{"compound": "amorphous gallium-zinc oxide (5:1 Ga:Zn)", "system": "O atom (bonded to 3 Ga; 2.90 Å from the defect) at an O vacancy holding one H (charge -1; as H on metal; the missing O was bonded to 2 Ga and 2 Zn; nearest metals Ga at 1.4 Å, Ga at 1.7 Å, Ga at 2.1 Å, Ga at 3.0 Å and Ga at 3.6 Å)", "method": "r2SCAN", "remark": "such values missed their lab check; a learned potential made the glass; metals trap two of the electrons, and in HSE06 such forms are almost never as stable as charge +1", "¹⁷O quadrupolar coupling constant C_Q [MHz]": 6.54, "asymmetry parameter of the nuclear quadrupole interaction": 0.05}
{"compound": "diamond cubic Si", "space_group": "Fd-3m", "system": "Au on Si's site, charge +1, spin 1, about Cs symmetry, nucleus: Si with 4 Si at 2.35 to 2.36 Å, 5.94 Å from the atom with the most spin, mean of 2 alike", "method": "HSE06", "remark": "the ground state is unsure; the isotropic part lacks core polarization", "²⁹Si a_iso [MHz]": -8.95, "²⁹Si dipolar hyperfine coupling T (A∥ = a_iso + 2T) [MHz]": -2.41}
{"compound": "a single Cu adatom on Ta(110) with Pt in a quarter of its top layer", "method": "transition-state theory on r2SCAN+rVV10", "remark": "not checked against measurements; the added element's arrangement is assumed", "jump rate per path along the easiest diffusion direction at 25 °C [s⁻¹]": 12000, "jump rate per path along the easiest diffusion direction at 100 °C [s⁻¹]": 560000, "jump rate per path along the easiest diffusion direction at 250 °C [s⁻¹]": 4.5e+07, "jump rate per path along the easiest diffusion direction at 400 °C [s⁻¹]": 5.1e+08}
{"compound": "a shorted capacitor of wurtzite AlN (0001) between W(110) electrodes", "system": "8 cation planes thick, bcc W strained to fit the film, abrupt single-domain model, polarized from bottom to top, with one N moved from the film's outermost layer into the electrode at the top interface, one per 42 Å², neutral cell, planes counted from the interface that the polarization points away from", "method": "r2SCAN+rVV10", "remark": "not checked against measurements", "DOS(EF) of cation plane 7 [per eV per cation]": 0.0042, "DOS(EF) of cation plane 8 [per eV per cation]": 0.032}
{"compound": "gas-phase dissociative electron attachment e⁻ + acac → CH3C(O)CHCO⁻ + CH3", "system": "parent molecule: the neutral radical of the acetylacetonato ligand", "method": "r2SCAN-D4//ωB97X-D3(BJ)", "remark": "not checked against measurements", "thermochemical threshold Eth(0 K) [eV]": 0.25}
{"compound": "the reaction SiCl2I2* → SiClI2* + Cl* on Ni-terminated δ-Ni2Si(100) (axes b < a < c)", "method": "RPBE//rev-vdW-DF2", "remark": "the saddle is mainly another motion than the bond's breaking", "ETS − EIS, with the adsorbed reactant as initial state [eV]": 0.42, "ETS relative to the gas-phase reactant [eV]": -0.09}
{"compound": "hexagonal cobalt metal", "space_group": "P6_3/mmc, hexagonal", "system": "uniaxial tension along [2-1-10] superimposed on a constant hydrostatic tensile stress of 2 GPa, other stress components relaxed, stress and strain relative to the hydrostatic state", "method": "PBEsol", "total magnetisation of a 2-atom cell strained 8.4% in tension [Bohr magnetons]": 3.23, "total magnetisation of a 2-atom cell strained 10% in tension [Bohr magnetons]": 3.25}
{"compound": "HF on 4H-SiC(0001) terminated by one OH group per surface Si atom", "system": "molecular adsorption, coverage 1.02 nm⁻²", "method": "r2SCAN+rVV10", "remark": "an idealized termination", "E_def(surface) [eV]": 0.22, "adsorbate deformation energy [eV]": 0.07, "ΔE_int of the deformed adsorbate and slab [eV]": -0.82, "nonlocal dispersion contribution to the adsorption energy [eV]": -0.08, "zero-point vibrational energy difference upon adsorption [eV]": 0.08, "maximum harmonic frequency of the adsorbate [cm⁻¹]": 3030}
{"compound": "an O vacancy with added H near the interface of amorphous HfO2 on amorphous InGaZn4O7", "system": "1.8 Å into the amorphous HfO2 from interface 1", "method": "HSE06", "remark": "one site in one model; the defect moves or rebonds away from this site; a lower structure may be missing; the passivant doesn't stay bonded at the defect; not checked against measurements", "EB, positive when bound, relative to interstitial H 4.7 Å deep in amorphous HfO2, EF = E_VBM of amorphous InGaZn4O7 [eV]": -0.77, "Eb (positive if bound) vs. interstitial H 4.7 Å into amorphous HfO2, EF at mid-gap of amorphous InGaZn4O7 [eV]": -0.77, "Eb (positive if bound) vs. interstitial H 4.7 Å into amorphous HfO2, EF at the conduction band minimum of amorphous InGaZn4O7 [eV]": -0.77}
{"compound": "amorphous InGaZnO4", "system": "O atom (bonded to 2 Ga and 1 Zn at 1.84 to 1.93 Å), sample 4, generated by quenching, no defect introduced", "method": "r2SCAN with semicore states", "remark": "such values missed their lab check; a learned potential made the glass", "¹⁷O quadrupolar coupling constant C_Q [MHz]": 3.72}
{"compound": "clean (0001) facet of Ru", "system": "reaction [C5H14NSi]* + CoCp(CO)2 → C5H5* + [C5H14NSi]Co(CO)2* (CoCp(CO)2 = dicarbonyl(cyclopentadienyl)cobalt) at a full inhibitor layer of (dimethylamino)trimethylsilane (bound by SiMe3(NMe2) → SiC5H14N* + ½ H2; 1.9 per nm²), 1.57 nm² supercell", "method": "r2SCAN+rVV10", "remark": "not checked against measurements; from a constrained structure, not a true saddle", "saddle-point energy relative to the isolated reactants [eV]": 2.06, "ETS − EIS, with the adsorbed state as initial state (IS) [eV]": 2.49}
{"compound": "wet-etch step in which aqueous F⁻ breaks the Ge-Si bond of the SiGe cluster model GeH2(SiH3)-SiH3", "system": "3 additional explicit water molecules, 1 M etchant, direct pathway without adduct formation", "method": "PBE0-D3(BJ)/SMD//B3LYP-D4", "remark": "this method missed its lab check; ωB97M-V's barriers for Ge and SiGe are far above those from measured etch rates", "Gibbs free energy barrier at 25 °C (largest rise from the reactants or any preceding minimum) [kJ/mol]": 174.1, "per-bond log10 TST rate (rate in s⁻¹) for 1 M etchant at T = 25 °C": -17.7}